Ca9In2O12 [P1] (ion: Ca, by: vacancy, directions: 1) was studied in a learned potential (on structures that it relaxed and DFT didn't), where its Em(V_Ca) along the lowest-barrier path (MLIP) equals 1.13 eV.